{"formula": "RhCo6Ni2Al3", "sg": "Fmmm", "case": "neutral Al-on-Co antisite (next to 4 Al, 4 Co and 4 Ni), 36-atom cell", "xc": "BEEF-vdW", "density of states within about 0.4 eV of the Fermi energy [states/eV per atom]": 1.066, "DOS spin polarization near E_F [%]": -58.41, "net spin magnetic moment per cell [μ_B]": 27.02, "largest local spin magnetic moment μ_spin [μ_B]": 1.542}
{"formula": "NbW4Mo", "sg": "C2/m", "case": "point defect Zr_W (next to 2 Mo, 1 Nb and 5 W), site fraction 1/24", "xc": "DFT (PBEsol)", "remark": "doubtful", "density of states within about 0.4 eV of the Fermi energy [states/eV per atom]": 0.472}
{"formula": "Fe7Co5PdNi", "sg": "P4mm", "case": "point defect Ru_Co (site 3 of 5), x_Ru = 20%", "xc": "DFT (PBEsol)", "density of states within about 0.4 eV of the Fermi energy [states/eV per atom]": 0.979, "DOS spin polarization near E_F [%]": -44.27, "net spin magnetic moment per cell [μ_B]": 25.52, "largest local spin magnetic moment μ_spin [μ_B]": 2.832}
{"formula": "NbW5Mo2", "sg": "I4/mmm", "case": "Sc substituting for Nb, 1 in 4", "xc": "DFT (PBEsol)", "density of states within about 0.4 eV of the Fermi energy [states/eV per atom]": 0.447}
{"formula": "1T-PdTe2", "case": "point defect Cl_Te, site fraction 1/36", "xc": "DFT (LDA)", "density of states within about 0.4 eV of the Fermi energy [states/eV per atom]": 0.500}
{"formula": "ZrCu4Al8", "sg": "Immm", "case": "neutral point defect C_i, simulation box of 26 atoms", "xc": "hybrid DFT (HSE06)", "density of states within about 0.4 eV of the Fermi energy [states/eV per atom]": 0.252}
{"formula": "Fe2CoSnN", "sg": "P4/mmm", "case": "neutral point defect V_Fe, simulation box of 30 atoms", "xc": "DFT (r2SCAN)", "density of states within about 0.4 eV of the Fermi energy [states/eV per atom]": 0.621, "DOS spin polarization near E_F [%]": -31.84, "net spin magnetic moment per cell [μ_B]": 28.32, "largest local spin magnetic moment μ_spin [μ_B]": 2.370}
{"formula": "PdAl2", "sg": "Pnma", "case": "point defect Ag_Pd, site fraction 1/8", "xc": "DFT (r2SCAN)", "density of states within about 0.4 eV of the Fermi energy [states/eV per atom]": 0.227}
{"formula": "CaPd2Zn2", "sg": "P4/mbm", "xc": "HSE12s", "density of states within about 0.4 eV of the Fermi energy [states/eV per atom]": 0.295}
{"formula": "cubic Laves phase YbIr2", "case": "point defect Sc_Yb, site fraction 1/8", "xc": "hybrid DFT (HSE06)", "density of states within about 0.4 eV of the Fermi energy [states/eV per atom]": 0.439}
{"formula": "Sr3Pt4Zn4", "sg": "C2/m", "xc": "BEEF-vdW", "density of states within about 0.4 eV of the Fermi energy [states/eV per atom]": 0.344}
{"formula": "IrAl3", "sg": "P6_3/mmc", "case": "point defect Ga_Ir, x_Ga = 12.5%", "xc": "MN15-L", "remark": "doubtful", "density of states within about 0.4 eV of the Fermi energy [states/eV per atom]": 0.268}